First-principles data

When a surface Ti atom (bonded to 4 O, and to 2 F of the adsorbate; 0.8 Å below the adsorbate-free surface's top heavy atom) beside reacted NF3 (split into NO (with O from the slab, with no bond to the surface) and 3 × F (on Ti)) on bare, unpassivated (101) surface of the anatase polymorph of TiO2 (coverage = 0.86/nm2) is calculated with HSE06 ΔSCF on r²SCAN+rVV10 geometries (remark: its lab check passed, but had no case like this; its calibration, in a metal, may not carry over; other products may be lower; less sure for a transition metal in a compound), the Ti 2p3/2 core-level binding energy (CLBE, from the surface's pre-adsorption vacuum level, aligned to one measured peak) is 464.18 eV.

When the product complex of the gas-phase ligand exchange MoF5 + BCl3 → MoClF4 + BCl2F (doublet) is calculated with ωB97X-D3(BJ), the r_Mo–F (bond cleaved in the reaction) is 2.46 Å, the Mayer bond order for the molybdenum–fluorine bond that undergoes cleavage in the reaction is 0.14, the r_B–Cl (bond cleaved in the reaction) is 3.16 Å, the Mayer bond order for the boron–chlorine bond that undergoes cleavage in the reaction is 0.04, the r(Mo–Cl) for the bond made in the reaction is 2.30 Å and the Mayer bond index of the Mo-Cl bond that the reaction creates is 1.07.

We ran r²SCAN-D4//ωB97X-D3(BJ) on the bimolecular gas-phase exchange SiH2I2 + BCl3 → SiHClI2 + BHCl2 (remark: not checked against measurements) and found that its ΔH_rxn at 298 K is -12.4 kJ/mol.

We ran r²SCAN+rVV10 with HSE06 band edges on substitutional O on the Sb site in ordered AlSb0.5As0.5 (No. 115) (ordered alloy) (remark: this method missed its lab check) and found that its most positive stable charge state is 1 e and its lowest stable charge state q is -1 e.

When WC (tungsten carbide) (No. 187) (WC-type, (0001)[1-100] shear under a constant hydrostatic pressure of 4 GPa, other stress components relaxed, stress and strain relative to the hydrostatic state) is calculated with DFT (r2SCAN), the bond distance r_W–C (bond with the largest elongation, shear strain 14%) is 2.424 Å, the bond distance r_W–C (bond with the largest elongation, shear strain 15.7%) is 2.477 Å, the bond distance r_W–C (bond with the largest elongation, shear strain 17.5%) is 2.539 Å and the bond distance r_W–C (bond with the largest elongation, shear strain 21%) is 2.657 Å.

When brittle cleavage along a (100) sheet of Ti solutes occupying Mo lattice sites in Mo (molybdenum) (No. 229) (Γ_Ti = 2.52 nm⁻² (1 per 4 primitive 2D cells), cell charge q = 0, cleaved between atomic planes spaced by 1.58 Å) is calculated with RPBE on rescaled r²SCAN geometries (remark: the same calculation in r2SCAN missed its lab check; may be of another magnetic state), the segregation energy per Ti atom from the bulk to the relaxed fracture surface (negative for an embrittler) is -0.07 eV and the relative change in relaxed cleavage energy compared with the pristine crystal is -0.5 %.

When substitutional As on the O site in bixbyite indium oxide (No. 206) (total spin moment of 1 μB in the +2 charge state and 0 μB in the +1 charge state) is calculated with HISS (remark: it has rearranged away from the named sites; one charge is never the lowest (negative U); the host also self-traps holes; such barriers missed their lab check, and real ones can be far lower), the Marcus barrier for hole capture in charge state +1 is 0.33 eV.

When the Bi-Sb pair (Bi_Si–Sb_Si) in Si (silicon) (total spin moment of 0 μB in the +2 charge state and 1 μB in the +1 charge state) is calculated with HISS (remark: the pair isn't bound at some charges; such values missed their lab check), the emission bandwidth at 0 K for electron capture by a center of charge +2 is 0.04 eV and the emission linewidth at 0 K for hole capture by the +1 charge state is 0.06 eV.